Calculated properties

formula & case & theory & result \\
\hline
first transition state in the aqueous cleavage of the Si-O bond of Si(OSi(OH)3)(OH)2-OSi(OH)3 (a cluster model of SiO2) by H3PO4 & 3 further explicit waters, etchant at 1 mol/L, associative path; at this point: Si-O forms & B3LYP-D4/C-PCM & d(Si–O) for the bond to the leaving group 1.630 Å; imaginary frequency (absolute value) 115 cm^-1; r(Si–O, forming) 2.131 Å; bond angle between the attacking and departing groups 85 ° \\
second transition state (TS2) on the pathway in which H2F3⁻ attacks Si(OH)3-OSiH3 (a cluster representing SiO2) in water and breaks its Si–O bond & 3 further explicit waters, etchant at 1 mol/L, associative path; at this point: H transfer & B3LYP-D4/C-PCM & d(Si–O) for the bond to the leaving group 1.663 Å; imaginary frequency (absolute value) 548 cm^-1 \\
the second transition state in the aqueous cleavage of the Si-O bond of SiF3-OSO2OH (a cluster model of SiO2 in sulfuric acid) by OH⁻ & 3 further explicit waters, etchant at 1 mol/L, associative path; at this point: H transfer & B3LYP-D4/C-PCM & d(Si–O) for the bond to the leaving group 1.684 Å; imaginary frequency (absolute value) 440 cm^-1 \\
the fourth transition state in the aqueous cleavage of the Si-O bond of SiF3-OAs(OH)2 (a cluster model of arsenic-doped oxide) by water (helped by H3PO4) & 3 further explicit waters, etchant at 1 mol/L, associative path; at this point: Si-O breaks & B3LYP-D4/C-PCM & d(Si–O) for the bond to the leaving group 2.410 Å; imaginary frequency (absolute value) 48 cm^-1 \\
third transition state in the aqueous cleavage of the Si-O bond of Si(OH)2F-OSi(OH)3 (a cluster model of SiO2) by HF2⁻ with NH4⁺ & 3 further explicit waters, etchant at 1 mol/L, its parts already together, associative path; at this point: Si-O breaks & B3LYP-D4/C-PCM & d(Si–O) for the bond to the leaving group 2.260 Å; imaginary frequency (absolute value) 112 cm^-1 \\
second transition state in the aqueous cleavage of the Si-O bond of Si(OH)2-O in the ring Si(OH)2O(SiH2O) (a cluster model of strained SiO2) by acid hydrolysis with H3O⁺ & 3 further explicit waters, etchant at 1 mol/L, associative path; at this point: H transfer & B3LYP-D4/C-PCM & d(Si–O) for the bond to the leaving group 1.693 Å; imaginary frequency (absolute value) 429 cm^-1 \\
first intermediate in the aqueous cleavage of the Si-O bond of SiF-O at a corner of the cube Si8O12, whose other corners bear H (a cluster model of SiO2) by water & 3 further explicit waters, in pure water, associative path; at this point: adduct & B3LYP-D4/C-PCM & d(Si–O) for the bond to the leaving group 1.664 Å \\
third transition state in the aqueous cleavage of the Si-O bond of Si(OSiH3)(OH)2-OSiH3 (a cluster model of SiO2) by H3PO4 with H3O⁺ & 3 further explicit waters, etchant at 1 mol/L, its parts already together, associative path; at this point: Si-O breaks & B3LYP-D4/C-PCM & d(Si–O) for the bond to the leaving group 2.393 Å; imaginary frequency (absolute value) 67 cm^-1 \\
second intermediate in the aqueous cleavage of the Si-O bond of Si(OH)3-OH by H2SO4 & 3 further explicit waters, etchant at 1 mol/L, its parts already together, associative path; at this point: adduct & B3LYP-D4/C-PCM & d(Si–O) for the bond to the leaving group 1.912 Å \\
first intermediate in the aqueous cleavage of the Si-O bond of Si(OH)F2-OSiH3 (a cluster model of SiO2) by water (helped by H2PO4⁻) & 3 further explicit waters, etchant at 1 mol/L, associative path; at this point: adduct & B3LYP-D4/C-PCM & d(Si–O) for the bond to the leaving group 1.646 Å \\
second intermediate in the aqueous cleavage of the Si-O bond of Si(OH)3-OH by NH3 & 3 further explicit waters, etchant at 1 mol/L, associative path; at this point: adduct & B3LYP-D4/C-PCM & d(Si–O) for the bond to the leaving group 1.904 Å; Si–N bond distance (new bond) 1.932 Å; bond angle between the newly attached and departing groups 176 ° \\
third transition state in the aqueous cleavage of the Si-O bond of Si(OH)3-OSi(OH)F2 (a cluster model of SiO2) by acid hydrolysis with H3O⁺ & 3 further explicit waters, etchant at 1 mol/L, associative path; at this point: Si-O breaks and H transfer & B3LYP-D4/C-PCM & d(Si–O) for the bond to the leaving group 2.170 Å; imaginary frequency (absolute value) 169 cm^-1 \\